Computed values

We ran DFT-r2SCAN on Sc6As2TeSe3 [C2/m] and found that its electric field gradient V_zz at As is 0.41 ×10²¹ V/m², its EFG asymmetry parameter η at the As site is 0.52, its magnitude of the As quadrupole coupling constant is 3.10 MHz, its As NQR frequency ν_NQR (highest line) is 1.62 MHz, its electric field gradient V_zz at Te is 2.61 ×10²¹ V/m² and its EFG asymmetry parameter η at the Te site is 0.52.
We ran DFT-r2SCAN on tetragonal BaNiAuSn₂ [#129] and found that its electric field gradient V_zz at Ba is 1.50 ×10²¹ V/m², its EFG asymmetry parameter η at the Ba site is 0.00, its magnitude of the Ba quadrupole coupling constant is 8.55 MHz, its Ba NQR frequency ν_NQR (highest line) is 4.27 MHz, its electric field gradient V_zz at Ni is -2.08 ×10²¹ V/m² and its EFG asymmetry parameter η at the Ni site is 0.00.
When Cs2UI6 [Fm-3m] is calculated with r2SCAN+U, the electric field gradient V_zz at Cs is 0.33 ×10²¹ V/m², the EFG asymmetry parameter η at the Cs site is 0.00, the magnitude of the Cs quadrupole coupling constant is 0.027 MHz, the Cs NQR frequency ν_NQR (highest line) is 0.006 MHz, the electric field gradient V_zz at I is 10.5 ×10²¹ V/m² and the EFG asymmetry parameter η at the I site is 0.12.
We ran r2SCAN+rVV10 on Ba8PdO2 [C2/m] and found that its electric field gradient V_zz at O is -0.75 ×10²¹ V/m², its EFG asymmetry parameter η at the O site is 0.37, its magnitude of the O quadrupole coupling constant is 0.463 MHz and its O NQR frequency ν_NQR (highest line) is 0.136 MHz.
When Na3CrNp2N6 [C2/m] is calculated with DFT-r2SCAN, the electric field gradient V_zz at Cr is -1.78 ×10²¹ V/m², the EFG asymmetry parameter η at the Cr site is 0.26, the magnitude of the Cr quadrupole coupling constant is 6.46 MHz and the Cr NQR frequency ν_NQR (highest line) is 3.27 MHz.
We ran DFT-r2SCAN on tetragonal CaNiAl₆ [#123] and found that its electric field gradient V_zz at Ca is 1.87 ×10²¹ V/m², its EFG asymmetry parameter η at the Ca site is 0.00, its magnitude of the Ca quadrupole coupling constant is 1.85 MHz, its Ca NQR frequency ν_NQR (highest line) is 0.396 MHz, its electric field gradient V_zz at Ni is -0.32 ×10²¹ V/m² and its EFG asymmetry parameter η at the Ni site is 0.00.
We ran r2SCAN+rVV10 on monoclinic Na₂U₃S₈ [#12] and found that its electric field gradient V_zz at Na is 0.41 ×10²¹ V/m², its EFG asymmetry parameter η at the Na site is 0.70, its magnitude of the Na quadrupole coupling constant is 1.02 MHz and its Na NQR frequency ν_NQR (highest line) is 0.551 MHz.
When orthorhombic Cs₂MnNbSe₄ [#70] is calculated with r2SCAN+rVV10, the electric field gradient V_zz at Cs is -2.13 ×10²¹ V/m², the EFG asymmetry parameter η at the Cs site is 0.70, the magnitude of the Cs quadrupole coupling constant is 0.177 MHz, the Cs NQR frequency ν_NQR (highest line) is 0.036 MHz, the electric field gradient V_zz at Mn is -4.11 ×10²¹ V/m² and the EFG asymmetry parameter η at the Mn site is 0.07.
We ran DFT-r2SCAN on Y2PtN2 [I4/mmm] and found that its electric field gradient V_zz at Y is 6.57 ×10²¹ V/m², its EFG asymmetry parameter η at the Y site is 0.00, its electric field gradient V_zz at N is 3.83 ×10²¹ V/m², its EFG asymmetry parameter η at the N site is 0.00, its magnitude of the N quadrupole coupling constant is 1.89 MHz and its N NQR frequency ν_NQR (highest line) is 1.42 MHz.
We ran r2SCAN+rVV10 on tetragonal Ba₈As₅O [#82] and found that its electric field gradient V_zz at O is 3.20 ×10²¹ V/m², its EFG asymmetry parameter η at the O site is 0.00, its magnitude of the O quadrupole coupling constant is 1.98 MHz and its O NQR frequency ν_NQR (highest line) is 0.594 MHz.
When CsSrLaBr6 [P-31c] is calculated with r2SCAN+rVV10, the electric field gradient V_zz at Br is -4.44 ×10²¹ V/m², the EFG asymmetry parameter η at the Br site is 0.85, the magnitude of the Br quadrupole coupling constant is 33.2 MHz and the Br NQR frequency ν_NQR (highest line) is 18.5 MHz.
We ran r2SCAN+rVV10 on Cs6AuBr3F2 [C2/m] and found that its electric field gradient V_zz at F is -0.71 ×10²¹ V/m² and its EFG asymmetry parameter η at the F site is 0.49.
We ran DFT-r2SCAN on orthorhombic V₄MoSn [#65] and found that its electric field gradient V_zz at Mo is -10.1 ×10²¹ V/m², its EFG asymmetry parameter η at the Mo site is 0.17, its magnitude of the Mo quadrupole coupling constant is 5.38 MHz, its Mo NQR frequency ν_NQR (highest line) is 1.60 MHz, its electric field gradient V_zz at Sn is 1.39 ×10²¹ V/m² and its EFG asymmetry parameter η at the Sn site is 0.89.
We ran r2SCAN+U on monoclinic MnSnSbO₆ [#15] and found that its electric field gradient V_zz at Mn is -4.37 ×10²¹ V/m², its EFG asymmetry parameter η at the Mn site is 0.65, its magnitude of the Mn quadrupole coupling constant is 34.9 MHz, its Mn NQR frequency ν_NQR (highest line) is 9.78 MHz, its electric field gradient V_zz at Sn is -12.9 ×10²¹ V/m² and its EFG asymmetry parameter η at the Sn site is 0.67.
We ran DFT-r2SCAN on cubic Zr₃CdH [#221] and found that its electric field gradient V_zz at Zr is -0.14 ×10²¹ V/m², its EFG asymmetry parameter η at the Zr site is 0.00, its magnitude of the Zr quadrupole coupling constant is 0.601 MHz, its Zr NQR frequency ν_NQR (highest line) is 0.180 MHz, its electric field gradient V_zz at Cd is 0.00 ×10²¹ V/m² and its electric field gradient V_zz at H is 0.00 ×10²¹ V/m².
When orthorhombic CoRh₆Ga₅ [#71] is calculated with DFT-r2SCAN, the electric field gradient V_zz at Co is -0.95 ×10²¹ V/m², the EFG asymmetry parameter η at the Co site is 0.45, the magnitude of the Co quadrupole coupling constant is 9.60 MHz and the Co NQR frequency ν_NQR (highest line) is 2.01 MHz.
When rhombohedral Ag₂CdSnBr₆ [#146] is calculated with r2SCAN+rVV10, the electric field gradient V_zz at Cd is 0.37 ×10²¹ V/m², the EFG asymmetry parameter η at the Cd site is 0.00, the electric field gradient V_zz at Sn is 1.11 ×10²¹ V/m² and the EFG asymmetry parameter η at the Sn site is 0.00.
We ran DFT-r2SCAN on weberite-type La₃TaO₇ and found that its electric field gradient V_zz at Ta is 24.5 ×10²¹ V/m², its EFG asymmetry parameter η at the Ta site is 0.54, its magnitude of the Ta quadrupole coupling constant is 1879 MHz and its Ta NQR frequency ν_NQR (highest line) is 390 MHz.
We ran DFT-r2SCAN on rhombohedral CaIr₃Ge₇ [#167] and found that its electric field gradient V_zz at Ca is 1.35 ×10²¹ V/m², its EFG asymmetry parameter η at the Ca site is 0.00, its magnitude of the Ca quadrupole coupling constant is 1.33 MHz and its Ca NQR frequency ν_NQR (highest line) is 0.285 MHz.
We ran DFT-r2SCAN on tetragonal Hf₅Ru₄Cu [#123] and found that its electric field gradient V_zz at Cu is 0.56 ×10²¹ V/m², its EFG asymmetry parameter η at the Cu site is 0.00, its magnitude of the Cu quadrupole coupling constant is 2.98 MHz and its Cu NQR frequency ν_NQR (highest line) is 1.49 MHz.
When monoclinic ZrH₂I₂Br₂ [#12] is calculated with r2SCAN+rVV10, the electric field gradient V_zz at Br is 7.48 ×10²¹ V/m², the EFG asymmetry parameter η at the Br site is 0.08, the magnitude of the Br quadrupole coupling constant is 55.9 MHz and the Br NQR frequency ν_NQR (highest line) is 28.0 MHz.
We ran DFT-r2SCAN on hexagonal Sr₃PdIn₃Sn₂ [#189] and found that its electric field gradient V_zz at Sn is -26.5 ×10²¹ V/m² and its EFG asymmetry parameter η at the Sn site is 0.00.
When tetragonal Sr₂Pd₄GaSb₃ [#115] is calculated with DFT-r2SCAN, the electric field gradient V_zz at Sr is 1.15 ×10²¹ V/m², the EFG asymmetry parameter η at the Sr site is 0.97, the magnitude of the Sr quadrupole coupling constant is 8.48 MHz, the Sr NQR frequency ν_NQR (highest line) is 1.30 MHz, the electric field gradient V_zz at Ga is -3.95 ×10²¹ V/m² and the EFG asymmetry parameter η at the Ga site is 0.00.
We ran DFT-r2SCAN on i-MAX Sc₂Mo₄Al₃C₃ and found that its electric field gradient V_zz at Sc is 1.41 ×10²¹ V/m², its EFG asymmetry parameter η at the Sc site is 0.87, its magnitude of the Sc quadrupole coupling constant is 7.51 MHz and its Sc NQR frequency ν_NQR (highest line) is 1.48 MHz.